hybrid DFT (HSE06) predicts that a pair made of a substitutional Y impurity at the Zr site and a substitutional Y impurity at the Zr site in ZrSiO4 (zirconium orthosilicate) (I4_1/amd, tetragonal) (minimum-energy configuration at every charge state) (remark: the spin is unsure; the supercell may bias an open shell's anisotropy; not checked against measurements) has an algebraically smallest eigenvalue of P_ij, the elastic dipole tensor, in the 0 charge state (positive if the crystal expands) of 20.5 eV, an intermediate eigenvalue of the elastic dipole tensor in charge state 0 (positive for lattice expansion) of 25.2 eV and a highest principal component of the elastic dipole tensor, P_max (charge state 0, positive for expansion of the host) of 29.7 eV.
hybrid DFT (HSE06) gives a pair made of a substitutional Na impurity at the Cu site and a substitutional Cl impurity at the O site in cuprite dicopper oxide (minimum-energy configuration at every charge state) (remark: not checked against measurements) a lowest eigenvalue of the elastic dipole tensor in charge state +1, with the Fermi level at the VBM (positive for lattice expansion) of 18.8 eV, a median eigenvalue of P_ij for q = +1 and E_F = E_v (positive = lattice expansion) of 18.9 eV and a P_max(q = +1, E_F = E_VBM), largest eigenvalue of the elastic dipole tensor (positive = expansion) of 20.9 eV.
DFT (r2SCAN) predicts that a pair made of a substitutional Y impurity at the Hf site and a substitutional W impurity at the Hf site in baddeleyite-type hafnium dioxide (minimum-energy configuration at every charge state) (remark: the supercell may bias an open shell's anisotropy; not checked against measurements) has a lowest eigenvalue of the elastic dipole tensor in charge state -1, with the Fermi level at the VBM (positive for lattice expansion) of 3.8 eV, a median eigenvalue of P_ij for q = -1 and E_F = E_v (positive = lattice expansion) of 5.2 eV and a P_max(q = -1, E_F = E_VBM), largest eigenvalue of the elastic dipole tensor (positive = expansion) of 10.3 eV.
hybrid DFT (HSE06) gives a pair made of a F interstitial defect and Al on a lattice site in Ge (germanium) (minimum-energy configuration at every charge state) an algebraically smallest eigenvalue of P_ij, the elastic dipole tensor, in the 0 charge state (positive if the crystal expands) of 5.5 eV, an intermediate eigenvalue of the elastic dipole tensor in charge state 0 (positive for lattice expansion) of 5.5 eV and a highest principal component of the elastic dipole tensor, P_max (charge state 0, positive for expansion of the host) of 14.2 eV.
DD-r2SCAN gives a pair made of a substitutional F impurity at the O site and a substitutional F impurity at the O site in cubic scandium(III) oxide (Ia-3, cubic) (minimum-energy configuration at every charge state) (remark: the pair may not be bound; not checked against measurements) a lowest eigenvalue of the elastic dipole tensor in charge state +2, with the Fermi level at the VBM (positive for lattice expansion) of 1.8 eV, a median eigenvalue of P_ij for q = +2 and E_F = E_v (positive = lattice expansion) of 3.9 eV and a P_max(q = +2, E_F = E_VBM), largest eigenvalue of the elastic dipole tensor (positive = expansion) of 4.3 eV.
DFT-PBEsol predicts that a Pd interstitial defect in corundum (aluminium oxide) (at the lowest point of the migration energy curve) (remark: the supercell may bias an open shell's anisotropy; not checked against measurements) has a lowest eigenvalue of the elastic dipole tensor in charge state +2, with the Fermi level at the VBM (positive for lattice expansion) of 18.1 eV, a median eigenvalue of P_ij for q = +2 and E_F = E_v (positive = lattice expansion) of 18.1 eV and a P_max(q = +2, E_F = E_VBM), largest eigenvalue of the elastic dipole tensor (positive = expansion) of 41.8 eV.
DFT (r2SCAN) predicts that a pair made of a substitutional Ge impurity at the Ga site and a substitutional C impurity at the O site in β-gallia (C2/m, monoclinic) (minimum-energy configuration at every charge state) (remark: the supercell may bias an open shell's anisotropy; not checked against measurements) has an algebraically smallest eigenvalue of P_ij, the elastic dipole tensor, in the 0 charge state (positive if the crystal expands) of 0.1 eV, an intermediate eigenvalue of the elastic dipole tensor in charge state 0 (positive for lattice expansion) of 4.2 eV and a highest principal component of the elastic dipole tensor, P_max (charge state 0, positive for expansion of the host) of 7.5 eV.
DFT-PBEsol predicts that a Pd interstitial defect in zircon-type hafnium orthosilicate (at the lowest point of the migration energy curve) (remark: not checked against measurements) has an algebraically smallest eigenvalue of P_ij, the elastic dipole tensor, in the 0 charge state (positive if the crystal expands) of 12.4 eV, an intermediate eigenvalue of the elastic dipole tensor in charge state 0 (positive for lattice expansion) of 12.8 eV and a highest principal component of the elastic dipole tensor, P_max (charge state 0, positive for expansion of the host) of 16.7 eV.